1. Zr3Ta3Si2Ge (space group P-62m): PET-OMAD-S (machine-learned potential) formation energy -0.65 eV/atom
2. ordered BeHg0.5Zn0.5Se2 (space group Cm): PET-OMat-S (machine-learned potential) formation energy -0.54 eV/atom
3. Ta3Ir3RuAl (space group I4/mmm): PET-OMat-S (machine-learned potential) formation energy -0.64 eV/atom
4. Ta2WAl (space group P4/mmm): PBEsol formation energy -0.11 eV/atom